r2SCAN+rVV10//rev-vdW-DF2 run on reaction iPr-dad* → 2 CH3CH(CH3)NCH* on Ni(111), iPr-dad: 1,4-diisopropyl-1,4-diazabutadiene (remark: the same calculation in rev-vdW-DF2 missed its lab check) finished: activation barrier from the adsorbed reactant = 0.59 eV, energy of the transition state relative to the gas-phase reactant = -2.61 eV
TASK on r2SCAN geometries run on Ge-doped InGaZnO4 (R3m, 6.25% of In sites, 7.7×10²⁰ cm⁻³), host crystal with unmixed Ga and Zn layers at its undoped r2SCAN lattice constants, regularly spaced neutral dopants, without spin-orbit effects (remark: the same calculation in HSE06 missed its lab check) finished: theoretical change in the band gap (undoped host with as many electrons in jellium) = -0.023 eV, rise of the absorption edge (undoped host with as many electrons in jellium) = 0.906 eV, optical effective mass (undoped host with as many electrons in jellium) = 0.399 m_e, unscreened plasma energy (undoped host with as many electrons in jellium) = 1.63 eV
one-shot HSE06 on r2SCAN+rVV10 orbitals and geometries run on vacuum-separated Hf0.5Zr0.5O2 (011) slab containing 8 cation layers and constructed from the monoclinic structure (space group P21/c), Hf/Zr alternating plane by plane, εxx = εyy = +1.5%, unpassivated (remark: not checked against measurements; the k-mesh can miss a band edge) finished: ionisation energy (face with the higher vacuum level) = 7.01 eV, ionisation energy (face with the lower vacuum level) = 6.97 eV, electron affinity (face with the higher vacuum level) = 1.74 eV, electron affinity (face with the lower vacuum level) = 1.71 eV, theoretical band gap (counting any surface states) = 5.27 eV
transition-state theory on optB88-vdW//r2SCAN+rVV10 (no better than guessing on published processes) run on bare TiN(100) versus amorphous SiO2 with 4.1 OH per nm², initial uptake of tricarbonyl(cycloheptatriene)molybdenum after the inhibitor butanethiol (100 Pa; a full layer wherever it stays), precursor at 10 Pa (remark: r2SCAN+rVV10 missed its lab check on sticking probabilities; first steps on ideal surfaces, not a film's selectivity; one patch of a glass that a learned potential made; the limits are for a further step that takes 1 s or no time; the slab has a lower form; this approach missed its lab check on selectivity; uptake on SiO2 may be too low; uptake on TiN(100) may be too low) finished: lower limit of log10 of the uptake rate on TiN(100) over that on SiO2 (150 °C) = -65.4, lower limit of log10 of the uptake rate on TiN(100) over that on SiO2 (250 °C) = -51.4, lower limit of log10 of the uptake rate on TiN(100) over that on SiO2 (350 °C) = -43.5, upper limit of log10 of the uptake rate on TiN(100) over that on SiO2 (150 °C) = -61.7, upper limit of log10 of the uptake rate on TiN(100) over that on SiO2 (250 °C) = -47.8, upper limit of log10 of the uptake rate on TiN(100) over that on SiO2 (350 °C) = -38.4
rev-vdW-DF2 run on β-Si3N4(0001) surface terminated with 6.0 NH2 and 6.0 NH per nm², band of the wag of NH2 bonded to two Si (mixed with the twist of NH2 bonded to two Si; one mode per cell) at the reacting site after the step N-H* + MoCl5 → N-MoCl4* + HCl, 1.5 nm² surface cell (remark: not checked against measurements; the product may have lower forms) finished: infrared intensity (per cell, field normal to the surface) = 12 km/mol
RPA@PBEsol//rev-vdW-DF2 run on alpha-WSi2 (remark: not checked against measurements) finished: formation energy = -0.31 eV per atom; vs experiment: formation enthalpy = -92.9 kJ/mol, or -0.321 eV/atom (tetragonal)
r2SCAN with HSE06 band edges run on α-Ga2O3 (R-3c), interstitial Zn, in the growth that favours it most, with chemical potentials relative to the elements of -0.41 eV for Zn (remark: a lower state may be missing; not checked against measurements) finished: formation energy with Fermi level at valence band top (charge +2) = -3.60 eV, formation energy with Fermi level in mid gap = 1.04 eV
PBE0-D3(BJ)//ωB97X-D3(BJ) run on gas-phase dissociation Rh(chd) → Rh + chd, chd: 1,3-cyclohexadiene (remark: not checked against measurements; a ground state's spin is unsure; an atom's spin-orbit lowering may be too small) finished: bond dissociation energy at 0 K = 1.96 eV
scalar-relativistic r2SCAN run on pair of neutral Ba and Hg atoms in vacuum, lowest state found, V(r)/(Z_1Z_2e²/4πε_0r) (remark: not checked against measurements) finished: screening function (2.6 Å apart) = 3.94e-05, screening function (2.8 Å apart) = 1.74e-05, screening function (3 Å apart) = 6.49e-06, screening function (3.25 Å apart) = 7.08e-07, screening function (3.5 Å apart) = -5.53e-06
r²SCAN run on amorphous InGaZnO4 quenched at 270 K/ps, Zn atom (bonded to 4 O; 3.59 Å from the defect) at interstitial H (charge +1; as a hydroxyl; nearest metals Zn at 2.3 Å, In at 2.6 Å, Ga at 2.6 Å, Zn at 2.7 Å and In at 3.0 Å) (remark: not checked against measurements; a learned potential made the glass; without the cell's charged background, about 0.2 eV higher per unit of positive charge; with the core hole its sign may differ) finished: initial-state Zn 1s binding-energy shift (relative to its element's mean in the defect-free film) = -0.54 eV, initial-state Zn 1s binding-energy shift (relative to the same atom without the defect) = -0.32 eV
harmonic transition-state theory on optB88-vdW//rev-vdW-DF2 run on SiCl3I* dissociation to SiCl2I* + Cl* on Ni-terminated δ-Ni2Si(100) (cell axes ordered b < a < c) (remark: the same calculation in rev-vdW-DF2 missed its lab check on barriers; the saddle is mainly another motion than the bond's breaking) finished: log10 of the forward rate constant in s⁻¹ (200 °C) = 8.9, log10 of the forward rate constant in s⁻¹ (300 °C) = 9.6, log10 of the forward rate constant in s⁻¹ (400 °C) = 10.0, log10 of the reaction probability per collision from the gas (300 °C) = 0.0
rev-vdW-DF2 run on Al(CH3)F* → AlF* + CH3* on Al/Rh-terminated RhAl(110) (remark: this method puts whole depositions too far uphill) finished: reaction energy (each species adsorbed separately) = 0.16 eV
transition-state theory on optB88-vdW//r2SCAN+rVV10 run on bare molybdenum(110), reaction MoOCl4 → MoOCl3* + Cl* at a full inhibitor layer of (dimethylamino)trimethylsilane (bound by SiMe3(NMe2) → SiC5H14N* + ½ H2; 2.0 per nm²), A = 1.54 nm², P = 10 Pa (remark: not checked against measurements; an upper limit; the inhibitors move aside, over an unknown barrier; with estimated vibrations) finished: log10 of the net rate per site in s⁻¹, ignoring competing reactions (250 °C) = 4.2, log10 of the net rate per site in s⁻¹, ignoring competing reactions (400 °C) = 4.1, log10 of the net rate per site in s⁻¹, ignoring competing reactions (550 °C) = 4.1
ωB97M(2)//PBE0-D3(BJ) run on gas-phase reaction GaCl2(NHiPr) → GaCl2(NH2) + propene (remark: not checked against measurements; the program warned about an electronic state) finished: activation enthalpy at 298 K (one step) = 324.1 kJ/mol
a collision-limit estimate on r2SCAN-D4//PBE0-D3(BJ) with Lindemann falloff run on gas-phase reaction Al(N(CH3)2)2(hfac) → Al(N(CH3)2)(hfac) + N(CH3)2, hfac: hexafluoroacetylacetonate (remark: not checked against measurements) finished: log10 of an upper bound on the rate constant in s⁻¹ (300 °C, in 100 Pa of N2) = -5.2
harmonic transition-state theory on optB88-vdW//rev-vdW-DF2 run on SiIN(CH3)2(ads) → N(CH3)2(ads) + SiI(ads) on NbSi2(10-12) with Si termination (remark: the same calculation in rev-vdW-DF2 missed its lab check on barriers; a pose with a barely broken bond is lower) finished: log10 of the backward rate constant in s⁻¹ (300 °C, per site at unit coverages) = 7.1
scalar-relativistic r2SCAN run on pair of neutral Be and Tl atoms in vacuum, lowest-energy electronic solution found, vs. two non-interacting atoms (remark: not checked against measurements) finished: interaction energy (0.45 Å apart) = 739.9 eV, interaction energy (0.5 Å apart) = 549.5 eV, interaction energy (0.6 Å apart) = 323.0 eV
optB86b-vdW on r2SCAN geometries run on CoSi2 (Fm-3m), vacancy-mediated Na diffusion, substitutional on the Si site, paired with a Si vacancy, chemical potentials limited by the elemental phases or spontaneous vacancy formation, competing compounds neglected (remark: the same calculation in r2SCAN missed its lab check; diffusion in real samples may be far faster) finished: activation energy of diffusion with equilibrium vacancies (Co-rich) = 2.28 eV, activation energy of diffusion with equilibrium vacancies (Si-rich) = 2.95 eV
scalar-relativistic r2SCAN run on pair of neutral Co and Rb atoms in vacuum, lowest-energy electronic solution found, vs. two non-interacting atoms (remark: not checked against measurements) finished: interaction energy (0.25 Å apart) = 10212.6 eV, interaction energy (0.3 Å apart) = 6760.5 eV, interaction energy (0.35 Å apart) = 4472.6 eV, interaction energy (0.4 Å apart) = 3080.1 eV, interaction energy (0.45 Å apart) = 2208.9 eV, interaction energy (0.5 Å apart) = 1617.9 eV
HSE06 on r2SCAN geometries run on non-crystalline In–Ga–Zn oxide with [In]:[Ga]:[Zn] = 10:1:1, O atom (bonded to 1 In, 1 Ga and 1 Zn at 1.86 to 2.07 Å), quenched, defect-free, sample ID 4 (remark: such values missed their lab check; a learned potential made the glass) finished: quadrupole coupling C_Q of ¹⁷O = 5.72 MHz
GGA-PBEsol run on Al3Pd2 (P-3m1), randomly distributed Pd vacancies, concentration 15% on the palladium sublattice, 6.0 per 100 sites overall finished: root-mean-square displacement of the atoms from their lattice sites = 0.07 Å, largest principal strain against the perfect crystal at equal volume (in any cell, uncertain by up to 2 points) = 0.5 %
r2SCAN+rVV10 run on Si(nPr)(OMe)3 adsorbed on hydroxylated monoclinic ZrO2(-111), with 4.5 bridging OH per nm², 0.75 intact molecules per nm² (remark: not checked against measurements; a bond of the surface opens) finished: adsorption energy (negative if bound) = -2.30 eV
PBE0-D3(BJ)//ωB97X-D3(BJ) run on gaseous MoF3(NH2), name: amidotrifluoromolybdenum (remark: the singlet is spin-contaminated, so the true gap may differ much) finished: electronic energy of the singlet relative to the triplet = 0.23 eV
PBE0-D3(BJ) run on gas-phase reaction AlMe2(NEtMe) → AlMe2 + NEtMe finished: Al-N distance to the leaving ligand in the reactant = 1.781 Å, total Wiberg-Mayer bond order to the leaving ligand = 0.93, relaxed force constant of the bond that breaks = 370 N/m, Bader charge on the leaving ligand in the reactant = -0.80 e, electronic dissociation energy to unrelaxed fragments = 398 kJ/mol
PBE0-D3(BJ)//ωB97X-D3(BJ) run on the gas-phase ion-pair formation e⁻ + NiHBr → NiBr⁺ + H⁻ + e⁻ (remark: not checked against measurements; a ground state's spin is unsure) finished: thermochemical threshold energy at 0 K = 10.56 eV
scalar-relativistic MP2 run on pair of neutral Ga and Hg atoms in vacuum, b = 0 trajectory on the lowest electronic state found, as a function of relative translational energy (remark: not checked against measurements) finished: distance of closest approach (at 1 eV) = 2.124 Å, distance of closest approach (at 3 eV) = 1.932 Å, distance of closest approach (at 10 eV) = 1.675 Å, distance of closest approach (at 30 eV) = 1.429 Å, distance of closest approach (at 100 eV) = 1.160 Å, distance of closest approach (at 300 eV) = 0.919 Å
RPBE//r2SCAN+rVV10 run on fluorinated bixbyite In2O3(111), with 3.4 bridging F per nm², after replacing 1.7 O per nm² by 2 F each, 1.78 nm² supercell finished: shift of the vacuum level from the unmodified surface (against the potential deep in the slab) = 0.22 eV
PBEsol ΔSCF on HSE06 geometries run on SiO2 on Si(110) (model 2), O atom (bonded to 1 Si at 1.53 Å; 0.0 Å from the defect's centre; 3.6 Å into the amorphous SiO2 from the interface) at an O dangling bond (backed by one Si) (charge -1; 3.6 Å into the amorphous SiO2 from the interface) in a stack (remark: atoms' shifts narrowly missed their lab check; one small model of the interface) finished: core-level O 1s binding-energy shift (relative to the mean line inside the amorphous SiO2 without the defect) = -4.72 eV, initial-state part of the O 1s shift (relative to the mean line inside the amorphous SiO2 without the defect) = -4.06 eV, final-state (screening) part of the O 1s shift (relative to the mean line inside the amorphous SiO2 without the defect) = -0.66 eV
ωB97M-V//ωB97X-D3(BJ) run on the gas-phase oxidative addition Pt(acac)2 + NH3 → PtH(acac)2(NH2), acac: acetylacetonate (remark: this method missed its lab check on activation energies) finished: activation enthalpy at 298 K (from separated reactants, singlet path) = 170.1 kJ/mol
r2SCAN+rVV10 run on bare α-Al2O3(0001), B atom (bonded to 3 F, and to O of the surface) of intact adsorbed BF3, coverage 0.73 per nm² (remark: partly dissociated, with a bond stretched by over 18%) finished: shortest bond length B-F = 1.34 Å, longest bond length B-F = 1.63 Å, bond length B-O (to the surface) = 1.49 Å, height above the adsorbate-free surface's top heavy atom = 1.6 Å
rev-vdW-DF2//r2SCAN+rVV10 run on clean (100) surface of TiN, reaction Hf(NMe2)4 → C8H23HfN4* + H* (by C-H scission, on the surface's metal atoms; Hf(NMe2)4 = tetrakis(dimethylamido)hafnium) at a full inhibitor layer of butanal (bound by butanal → C4H7O* + ½ H2; 5.6 per nm²), less one molecule per cell,, surface cell area 1.78 nm² (remark: not checked against measurements) finished: reaction energy (from the separated reactants to the adsorbed products) = 1.93 eV
r2SCAN+rVV10 run on La,Ti-codoped polar orthorhombic (Pca2_1) ZrO2 with La on 12.5% and Ti on 6.25% of the cation sites and compensating vacancies on 3.12% of the O sites, zero stress, single Zr26La4Ti2O62 SQS, single domain, axis 1 ∥ long axis, axis 3 ∥ P (fluorite reference) (remark: not checked against measurements; the polar phase is strongly distorted; functionals disagree widely) finished: piezoelectric constant e33 = -0.15 C/m²